{"compound": "SiO2(101) (α-cristobalite, 4.9 single silanols/nm²)", "system": "band of the antisymmetric Si-O stretch of O bonded to two Si (one mode per cell) at the reacting site after the step O-SiMe3* + SiH2Cl2 → O-SiH2Cl* + SiMe3Cl (earlier: SiMe3(NMe2) binds at O-H and loses NMe2 as HNMe2), cell covering 1.6 square nanometres", "method": "rev-vdW-DF2", "remark": "such values missed their lab check in r2SCAN+rVV10; the product may have lower forms", "vibrational frequency in the harmonic approximation [cm^-1]": 1125}